With r2SCAN+rVV10, we obtain for Ti(OMe)4 adsorbed on bare Ge(100), with buckled dimers (p(2×2)) (coverage 0.78 per nm², intact) a shortest bond from adsorbate Ti to surface Ge of 2.84 Å, a shortest bond from adsorbate O to surface Ge of 2.02 Å, a largest change in Ti-O bond length on adsorption of 0.218 Å and a largest change in C-O bond length on adsorption of 0.035 Å.
With r2SCAN meta-GGA, we obtain for cubic GaAs (gallium monoarsenide) in F4̄3m, no. 216 (in tension along [100], other stresses relaxed) a transverse strain (perpendicular to the load and to [010], at 15% tensile strain) of -3.2 %, a transverse strain (perpendicular to the load and to [010], at 17.5% tensile strain) of -3.5 %, a transverse strain (perpendicular to the load and to [010], at 20% tensile strain) of -3.7 %, a transverse strain (perpendicular to the load and to [010], at 22.5% tensile strain) of -4.0 %, a transverse strain (perpendicular to the load and to [010], at 25% tensile strain) of -4.2 % and a transverse strain (perpendicular to the load and to [010], at 27.5% tensile strain) of -4.6 %.
Calculations on Ni on a lattice site (Ni_Rh) in face-centered cubic elemental rhodium with RPBE (remark: the same calculation in PBEsol missed its lab check) yield a relaxation volume of -2.5 Å³, a slope of the formation energy with tensile biaxial strain in the (111) plane of 56 meV/% and a slope of the formation energy with tensile strain under uniaxial stress along [100] of 15 meV/%.
Calculations on aqueous-phase scission of the indium–nitrogen bond in InCl₂(H₂O)-NH₂ (a molecular model for InN) by H₃PO₄ (3 further explicit waters, etchant at 1 mol/L, a path on which the metal first binds the new group) with PBE0-D3(BJ)/SMD//B3LYP-D4 (remark: this method missed its lab check; the change with temperature is unreliable; the metal has fewer neighbors than in many solids, so may react far more easily than its film; the metal may hold too few waters; ωB97M-V's barriers on metals are below measured ones) yield a log10 of the Eyring rate per bond in s⁻¹ (80 °C, 1 mol/L of etchant) of 3.5 and a log10 of the Eyring rate per bond in s⁻¹ (160 °C, 1 mol/L of etchant) of 5.2.